DFT results

When BiGa<sub>24</sub>Al<sub>7</sub>N<sub>32</sub> [P1, #1] is calculated with r2SCANh, the bandgap calculated with spin–orbit coupling (SOC) is 2.01 eV, the crystallographic density D<sub>x</sub> is 5.78 g/cc and the formation energy with respect to competing phases is 64 meV atom⁻¹.
We ran HSE06 on Pm<sub>15</sub>LuSe<sub>8</sub>O<sub>48</sub> [P1, #1] (remark: 4f levels left out) and found that its bandgap calculated with spin–orbit coupling (SOC) is 4.81 eV.
We ran r2SCANh on SrCa<sub>15</sub>Ge<sub>16</sub>N<sub>32</sub> [I-4, #82] and found that its bandgap calculated with spin–orbit coupling (SOC) is 4.07 eV, its crystallographic density D<sub>x</sub> is 4.54 g/cc and its formation energy with respect to competing phases is 11 meV atom⁻¹.
We ran HSE06 on Ba12La8Ti8TaNb7O60 [P3m1] and found that its bandgap calculated with spin–orbit coupling (SOC) is 4.02 eV.